DFT results

When rhombohedral Rb6PuO6 (space group R-3) is calculated with r2SCAN meta-GGA, the density-of-states mass of conduction electrons is 17 m_0, the effective density of states in the conduction band at room temperature is 1.8e+21 per cm³, the energy distance to the next-lowest conduction band with the same spin orientation is 0.00 eV, the energy separation to the opposite-spin conduction band minimum is 0.37 eV, the hole density-of-states effective mass is 15 m_0 and the VB effective density of states at room temperature is 1.4e+21 per cm³.